When an O atom (bonded to 1 In, 1 Ga and 2 Zn; 3.83 Å from the defect) at an O vacancy holding one H (charge -1; as H on metal; the missing O was bonded to 3 In and 1 Zn; nearest metals In at 1.7 Å, Zn at 2.0 Å, In at 2.5 Å, In at 2.7 Å and In at 2.8 Å) in amorphous InGaZnO4 of low density (5.53 g/cm³) is calculated with r2SCAN meta-GGA (remark: such values missed their lab check; a learned potential made the glass; it may ionize in a larger cell; metals trap two of the electrons, and in HSE06 such forms are almost never as stable as charge +1), the ¹⁷O NMR quadrupolar coupling parameter C_Q is 2.25 MHz and the asymmetry parameter η of the electric field gradient tensor is 0.30. When an O atom (bonded to 4 In at 2.11 to 2.38 Å) in amorphous InZnO_x (In/Zn = 5/1) (defect-free, quenched sample 1) is calculated with LAK on r2SCAN geometries (remark: such values missed their lab check; a learned potential made the glass), the ¹⁷O NMR quadrupolar coupling parameter C_Q is -2.17 MHz. We ran LAK on r2SCAN geometries on an O atom (bonded to 1 In and 2 Ga at 1.84 to 2.13 Å) in amorphous InGaZnO_x (In/Ga/Zn molar ratio 1/3/2) (defect-free, quenched sample 4) (remark: such values missed their lab check; a learned potential made the glass) and found that its ¹⁷O NMR quadrupolar coupling parameter C_Q is 4.91 MHz. We ran HSE06 on r2SCAN geometries on an O atom (bonded to 2 In and 2 Zn; 3.01 Å from the defect) at an O vacancy holding two H (charge +2; as one H on metal and a hydroxyl; the missing O was bonded to 2 In and 2 Zn; nearest metals Zn at 1.9 Å, In at 2.0 Å, In at 2.3 Å, Zn at 3.0 Å and Zn at 3.5 Å) in amorphous In-Zn oxide (In:Zn = 1:2) (remark: such values missed their lab check; a learned potential made the glass) and found that its ¹⁷O NMR quadrupolar coupling parameter C_Q is 2.80 MHz.